First-principles data

## methylated a-SiO2 slab modeling SiOCH, bearing 2.8 Si-CH3 groups and 1.4 OH groups per nm², RuO4 adsorbed on a full inhibitor layer of pivalic acid (bound by tBuCOOH + OH* → C5H9O2* + H2O; 0.7 per nm²), 1.45 nm² cell
r2SCAN+rVV10 results
remark: not checked against measurements; one patch of a glass that a learned potential made; the slab may have a lower form
adsorption energy for molecular (undissociated) adsorption, negative if favourable: -0.61 eV

## amorphous Si3N4 with surface densities of 4.3 NH2 and 4.3 NH per nm², tetrakis(dimethylamido)hafnium adsorbed on a full inhibitor layer of acetylacetone (enol) (bound by Hacac + NH2* → C5H7O2* + NH3; 3.4 per nm²), less one molecule per cell,, 1.16 nm² cell
rev-vdW-DF2//r2SCAN+rVV10 results
remark: not checked against measurements; one patch of a glass that a learned potential made; the slab has a lower form
adsorption energy for molecular (undissociated) adsorption, negative if favourable: -0.90 eV